formula & case & theory & remark & result \\
\hline
amorphous SiO$_2$ with a surface OH density of 4.1 nm⁻² & etch step (*O)3SiF + HF(g) + iPrOH(g) → (*O)2SiF2 + *OH + CH3(CH(CH3)(OH))(g) (HF breaking the Si-O back bond, with iPrOH as the proton's relay), Si center, neighbors before reaction F (1.58 Å), O (1.60 Å), O (1.61 Å) and O (1.63 Å), scission of the 1.61 Å bond, 1.45 nm² cell & HSE06-D3(BJ)//r²SCAN+rVV10 with a ωB97M-V cluster correction & not checked against measurements; one patch of a glass that a learned potential made; one site of one small amorphous model; the reference surface relaxed to a lower form; the surface is metastable, as it has a lower form & co-adsorption energy of both molecules before reaction (negative if bound) -1.43 eV \\
(0001) surface of β-Si$_3$N$_4$ terminated by NH$_2$ (6.0 nm⁻²) and NH (6.0 nm⁻²) & etch step (*N)2(*NH)SiF + HCl(g) + NH3(g) → (*N)2SiClF···*NH2 + NH3(g) (HCl adding across the Si-N back bond (to *NH), with NH3 as the proton's relay), 1.50 nm² surface cell & RPBE//r²SCAN+rVV10 & not checked against measurements; a proton is already shared or passed in the adsorbed state & co-adsorption energy of both molecules before reaction (negative if bound) -0.77 eV \\
(OH + H)/Ge(100)-(2×1) (one pair on each dimer, every OH on the same side of the row) & etch step (*Ge)2(*GeH)Ge(OH) + HF(g) + HF(g) → (*Ge)2(*GeH)GeF + HF(g) + H2O(g) (HF replacing OH, with a second HF as the proton's relay), Ge centre, initial d(Ge–O) = 1.80 Å, d(Ge–Ge) = 2.44, 2.45, 2.52 Å, breaking the bond initially 1.80 Å long, 1.28 nm² cell & HSE06-D3(BJ)//r²SCAN+rVV10 with a ωB97M-V cluster correction & not checked against measurements & co-adsorption energy of both molecules before reaction (negative if bound) -1.53 eV; reaction energy (from the separated reactants to the separated products) -0.26 eV; reaction energy (from the separated reactants to the adsorbed products, before desorption) -1.21 eV; desorption energy of both gaseous products 0.95 eV \\
GaN(10-10), with one NH2 on each top Ga and one H on each top N & etch step *Ga + *NH + HF(g) + H2O(g) → *Ga-F + *NH-H + H2O(g) (HF splitting its H-F bond over Ga and NH, with H2O as the proton's relay), 0.99 nm² cell & r²SCAN+rVV10 & not checked against measurements & co-adsorption energy of both molecules before reaction (negative if bound) -1.56 eV; reaction energy (from the separated reactants to the separated products) 1.53 eV; reaction energy (from the separated reactants to the separated products, at the best site found) 0.74 eV; reaction energy (from the separated reactants to the adsorbed products, before desorption) 0.60 eV \\